hydroxylated β-Ga2O3(010) surface with 5.8 terminal and 5.8 bridging OH groups per nm², N atom (in C8H26HfN4; bonded to 2 C and Hf; one of 2 alike) of reacted Hf(NMe2)4 (turned into C8H26HfN4 (with H2 from the slab, on O)), surface coverage 0.73 nm⁻²; HSE06 ΔSCF on r²SCAN+rVV10 geometries (remark: its lab check passed, but had no case like this; other products may be lower); core-level N 1s binding energy (from the vacuum level of the adsorbate-free surface, calibrated to one measured line) 402.92 eV
bare Ir(111) surface, N atom (bonded to 2 C and Zr; one of 2 alike) of intact adsorbed Zr(NEtMe)4, surface coverage 0.63 nm⁻²; RPBE ΔSCF on r²SCAN+rVV10 geometries (remark: its lab check passed, but had no case like this); core-level N 1s binding energy (from the Fermi level, calibrated to one measured line) 397.37 eV
bare (10-10) face of AlN, N atom (in H7NSi3; bonded to 3 Si) of reacted trisilylamine (split into H7NSi3 (on N) and 2 × H (on Al)), surface coverage 1.08 nm⁻²; HSE06 ΔSCF on r²SCAN+rVV10 geometries (remark: its lab check passed, but had no case like this; other products may be lower); core-level N 1s binding energy (from the vacuum level of the adsorbate-free surface, calibrated to one measured line) 403.03 eV; core-level N 1s binding-energy shift (relative to the substrate's own line) 1.90 eV
(111) face of TiN with NH filling all positions of the missing next nitrogen layer, surface N atom (bonded to H and 3 Ti, and to Ti of the adsorbate; donating an H bond to I; 0.1 Å above the adsorbate-free surface's top heavy atom; one of 2 alike) beside the adsorbed product of the step N-H* + TiI4 → N-TiI3* + HI, surface coverage 1.08 nm⁻²; PBEsol ΔSCF on r²SCAN+rVV10 geometries (remark: its lab check passed, but had no case like this; an idealized termination; the product may have lower forms); core-level N 1s binding energy (from the Fermi level, calibrated to one measured line) 397.10 eV; core-level N 1s binding-energy shift (relative to the substrate's own line) -0.34 eV
clean (101)-oriented anatase-type TiO2 surface, N atom (in C2H6N; bonded to 2 C, and to Ti of the surface) of the adsorbed product of the step Ta(NMe2)5 → Ta(NMe2)4* + NMe2*, surface coverage 0.86 nm⁻²; PBEsol ΔSCF on r²SCAN+rVV10 geometries (remark: its lab check passed, but had no case like this; the product may have lower forms); core-level N 1s binding energy (from the vacuum level of the adsorbate-free surface, calibrated to one measured line) 403.16 eV
all-amorphous Al2O3-on-InGaZn4O7 stack, added N atom (bonded to 4 Al at 1.78 to 2.14 Å; 5.3 Å into the amorphous Al2O3 from the interface) at an O vacancy with added N (charge -1; 5.3 Å into the amorphous Al2O3 from the interface) in a stack; HSE06 ΔSCF (remark: atoms' shifts narrowly missed their lab check; one small model of the interface); core-level N 1s binding energy (on a scale that puts the mean O 1s line of the amorphous Al2O3 at 531 eV, calibrated to one measured line of each element) 395.57 eV
non-crystalline Al2O3 carrying 7.2 OH per nm² of surface, N atom (in C11H24N3Zr; bonded to H, 2 C and Zr; donating an H bond to O) of reacted ZrCp(NMe2)3 (turned into C11H24N3Zr (with H from the slab, on O)), surface coverage 0.45 nm⁻²; HSE06 ΔSCF on r²SCAN+rVV10 geometries (remark: its lab check passed, but had no case like this; one small patch, and a learned potential made the glass; the surface is metastable, as it has a lower form; other products may be lower); core-level N 1s binding energy (from the vacuum level of the adsorbate-free surface, calibrated to one measured line) 404.90 eV
α-cristobalite SiO2(101) with 4.9 single silanols per nm², N atom (in C12H31GaN3; bonded to 2 C and Ga) of reacted Ga(NEt2)3 (turned into C12H31GaN3 (with H from the slab, on O)), coverage 0.61 per nm²; PBEsol ΔSCF on r²SCAN+rVV10 geometries (remark: its lab check passed, but had no case like this; other products may be lower); core-level N 1s binding energy (from the vacuum level of the adsorbate-free surface, calibrated to one measured line) 403.25 eV
bare Rh(111) surface, N atom (bonded to H and 2 C, and to Rh of the surface) of intact adsorbed HNEtMe, surface coverage 1.01 nm⁻²; RPBE ΔSCF on r²SCAN+rVV10 geometries (remark: its lab check passed, but had no case like this); core-level N 1s binding energy (from the Fermi level, calibrated to one measured line) 399.74 eV
bare monoclinic HfO2(-111), N atom (bonded to H, N and C) of intact adsorbed benzotriazole, coverage 0.76 per nm²; PBEsol ΔSCF on r²SCAN+rVV10 geometries (remark: its lab check passed, but had no case like this; at best metastable, as a reacted form is lower); core-level N 1s binding energy (from the vacuum level of the adsorbate-free surface, calibrated to one measured line) 407.67 eV
β-Si3N4(0001) with 6.0 NH2 and 6.0 NH per nm², N atom (in Cl3H5HfN3Ti; bonded to 2 H, Ti and Hf) of the adsorbed product of the step Hf-N-H* + TiCl4 → Hf-N-TiCl3* + HCl (earlier: HfCl4 binds at N-H and loses Cl as HCl, then NH3 replaces the grafted group's Cl with NH2, releasing HCl (three times)), coverage 0.67 per nm²; PBEsol ΔSCF on r²SCAN+rVV10 geometries (remark: its lab check passed, but had no case like this; the product may have lower forms); core-level N 1s binding energy (from the vacuum level of the adsorbate-free surface, calibrated to one measured line) 401.57 eV; core-level N 1s binding-energy shift (relative to the substrate's own line) 1.01 eV
bare GaAs(110), N atom (bonded to 2 C and Ti, and to Ga of the surface; one of 2 alike) of intact adsorbed Ti(NMe2)4, coverage 0.74 per nm²; r²SCAN ΔSCF on r²SCAN+rVV10 geometries (remark: its lab check passed, but had no case like this); core-level N 1s binding energy (from the vacuum level of the adsorbate-free surface, calibrated to one measured line) 403.64 eV
bare Si0.5Ge0.5(100), with buckled dimers (p(2×2)), N atom (bonded to 2 C and Hf, and to Si of the surface) of intact adsorbed HfCp(NMe2)3, coverage 0.82 per nm²; HSE06 ΔSCF on r²SCAN+rVV10 geometries (remark: its lab check passed, but had no case like this; one random arrangement of the alloy; partly dissociated, with a bond stretched by over 18%; at best metastable, as a reacted form is lower); core-level N 1s binding energy (from the vacuum level of the adsorbate-free surface, calibrated to one measured line) 404.05 eV
clean cubic TaN(100) in a distorted geometry, surface N atom (bonded to 4 Ta, and to Si of the adsorbate; 0.4 Å above the adsorbate-free surface's top heavy atom) beside intact adsorbed SiH2I2, surface coverage 0.65 nm⁻²; r²SCAN ΔSCF on r²SCAN+rVV10 geometries (remark: its lab check passed, but had no case like this; the thin slab distorts; the surface is metastable, as it has a lower form; the slab is probably too thin, so it may be 0.4 eV off; at best metastable, as a reacted form is lower); core-level N 1s binding energy (from the Fermi level, calibrated to one measured line) 398.38 eV; core-level N 1s binding-energy shift (relative to the substrate's own line) -0.04 eV; initial-state part of the N 1s shift (relative to the substrate's own line) -0.36 eV; final-state (screening) part of the N 1s shift (relative to the substrate's own line) 0.32 eV
bare (10-10) face of GaN, surface N atom (bonded to 3 Ga, and to O of the adsorbate; 0.2 Å below the adsorbate-free surface's top heavy atom) beside adsorbed atomic O, surface coverage 1.01 nm⁻²; r²SCAN ΔSCF on r²SCAN+rVV10 geometries (remark: its lab check passed, but had no case like this); core-level N 1s binding energy (from the vacuum level of the adsorbate-free surface, calibrated to one measured line) 402.65 eV; core-level N 1s binding-energy shift (relative to the substrate's own line) 0.86 eV; initial-state part of the N 1s shift (relative to the substrate's own line) 0.41 eV; final-state (screening) part of the N 1s shift (relative to the substrate's own line) 0.45 eV
hydroxylated (0001) surface of wurtzite ZnO with 5.6 bridging OH groups per nm², N atom (in C2H7InNO; bonded to 2 C and In, and to Zn of the surface) of the adsorbed product of the step O-In(NMe2)2* + H2O → O-In(NMe2)(OH)* + HNMe2 (earlier: In(NMe2)3 monomer binds at O-H and loses NMe2 as HNMe2), surface coverage 0.92 nm⁻²; r²SCAN ΔSCF on r²SCAN+rVV10 geometries (remark: its lab check passed, but had no case like this; the slab has an unscreened polarization field; the slab's own field lowers the top's lines by roughly 0.2 eV against the substrate's; the product may have lower forms); core-level N 1s binding energy (from the vacuum level of the adsorbate-free surface, calibrated to one measured line) 401.60 eV
bare W(110) surface, N atom (bonded to N, and to 3 W of the surface) of intact adsorbed N2O, surface coverage 0.88 nm⁻²; RPBE ΔSCF on r²SCAN+rVV10 geometries (remark: its lab check passed, but had no case like this; at best metastable, as a reacted form is lower); core-level N 1s binding energy (from the Fermi level, calibrated to one measured line) 397.91 eV
orthorhombic Hf0.5Zr0.5O2 between TiN(111) electrodes with 5.6 more O per nm², added N atom (bonded to 3 Ti at 2.07 to 2.26 Å and 2 Hf at 2.09 to 2.26 Å; 1.5 Å outside the electrode's outer plane that the polarization points towards) at interstitial N (1.5 Å outside the electrode's outer plane that the polarization points towards) in a stack; r²SCAN ΔSCF (remark: atoms' shifts narrowly missed their lab check; one small model of the interface; the oxide has a head-to-head domain wall; includes a wider rearrangement of the stack); core-level N 1s binding energy (from the Fermi level, calibrated to one measured line) 397.24 eV; core-level N 1s binding-energy shift (relative to the mean line inside the electrode without the defect) 0.26 eV
all-amorphous HfO2-on-InGa3Zn2O8 stack, added N atom (bonded to 1 N at 1.25 Å and 2 Ga at 1.88 to 1.92 Å; 1.1 Å into the amorphous InGa3Zn2O8 from the interface) at an O vacancy with 2 N in place of 2 O beside it (charge +6; 0.5 Å into the amorphous InGa3Zn2O8 from the interface) in a stack; HSE06 ΔSCF (remark: atoms' shifts narrowly missed their lab check; one small model of the interface; includes a wider rearrangement of the stack; an unsure alignment; atoms move off their sites; the defect has rebonded away from its first site); core-level N 1s binding energy (from the valence band maximum of amorphous InGa3Zn2O8, calibrated to one measured line) 397.35 eV
bare (110) face of InP, N atom (in C6H18N3Ti; bonded to 2 C and Ti, and to In of the surface) of the adsorbed product of the step Ti(NMe2)4 → Ti(NMe2)3* + NMe2*, surface coverage 0.68 nm⁻²; r²SCAN ΔSCF on r²SCAN+rVV10 geometries (remark: its lab check passed, but had no case like this; the product may have lower forms); core-level N 1s binding energy (from the vacuum level of the adsorbate-free surface, calibrated to one measured line) 403.46 eV
hydroxylated (-111) surface of monoclinic ZrO2 with 4.5 bridging OH groups per nm², N atom (in C4H13HfN2O; bonded to 2 C and Hf) of the adsorbed product of the step O-Hf(NMe2)3* + H2O → O-Hf(NMe2)2(OH)* + HNMe2 (earlier: Hf(NMe2)4 binds at O-H and loses NMe2 as HNMe2), surface coverage 0.75 nm⁻²; PBEsol ΔSCF on r²SCAN+rVV10 geometries (remark: its lab check passed, but had no case like this; the product may have lower forms); core-level N 1s binding energy (from the vacuum level of the adsorbate-free surface, calibrated to one measured line) 402.56 eV
bare Cu(111) surface, N atom (bonded to 2 C and As, and to Cu of the surface) of intact adsorbed As(NMe2)3, surface coverage 1.14 nm⁻²; r²SCAN ΔSCF on r²SCAN+rVV10 geometries (remark: its lab check passed, but had no case like this); core-level N 1s binding energy (from the Fermi level, calibrated to one measured line) 398.99 eV
bare Mo(110) surface, N atom (bonded to 3 C and Al) of intact adsorbed AlH3(NMe3), surface coverage 0.89 nm⁻²; PBEsol ΔSCF on r²SCAN+rVV10 geometries (remark: its lab check passed, but had no case like this; at best metastable, as a reacted form is lower; the hole is probably overscreened in this small cell); core-level N 1s binding energy (from the Fermi level, calibrated to one measured line) 402.13 eV
bare Ti(0001) surface, N atom (in H3N2; bonded to 2 H and N, and to Ti of the surface) of the adsorbed product of the step N2H4 → NHNH2* + H* (N2H4 dissociates at a bond to H), surface coverage 0.84 nm⁻²; RPBE ΔSCF on r²SCAN+rVV10 geometries (remark: its lab check passed, but had no case like this; the product may have lower forms); core-level N 1s binding energy (from the Fermi level, calibrated to one measured line) 400.45 eV
amorphous Al2O3 on amorphous In3GaZn2O8, added N atom (bonded to 1 O at 1.47 Å and 3 In at 2.17 to 2.19 Å; 7.0 Å into the amorphous In3GaZn2O8 from the interface) at an O vacancy with added N (charge +1; 7.0 Å into the amorphous In3GaZn2O8 from the interface) in a stack; PBEsol ΔSCF on HSE06 geometries (remark: atoms' shifts narrowly missed their lab check; one small model of the interface; includes a wider rearrangement of the stack); core-level N 1s binding energy (from the valence band maximum of amorphous In3GaZn2O8, calibrated to one measured line) 396.88 eV
bare Co(0001), N atom (bonded to N, and to Co of the surface) of intact adsorbed N2, coverage 1.19 per nm²; RPBE ΔSCF on r²SCAN+rVV10 geometries; core-level N 1s binding energy (from the Fermi level, calibrated to one measured line) 400.05 eV
bare Pt(111) surface, N atom (in H3N2; bonded to H and N, and to 2 Pt of the surface) of the adsorbed product of the step N2H4 → NHNH2* + H* (N2H4 dissociates at a bond to H), surface coverage 0.94 nm⁻²; r²SCAN ΔSCF on r²SCAN+rVV10 geometries (remark: the program warned about the relaxation's electronic state; the product may have lower forms); core-level N 1s binding energy (from the Fermi level, calibrated to one measured line) 399.51 eV
a-Ta2O5 between two TiN(001) contacts (5.2 extra O/nm²), N atom (bonded to 1 C at 1.39 Å, 2 Ti at 1.99 to 2.27 Å and 1 Ta at 2.21 Å; bonded to the added C; 1.4 Å outside the electrode's outer plane) at C on O's site (in the electrode's outer plane) in a stack; r²SCAN ΔSCF (remark: atoms' shifts narrowly missed their lab check; one small model of the interface; includes a wider rearrangement of the stack; atoms move off their sites); core-level N 1s binding energy (from the Fermi level, calibrated to one measured line) 397.23 eV; core-level N 1s binding-energy shift (relative to the mean line inside the electrode without the defect) -0.04 eV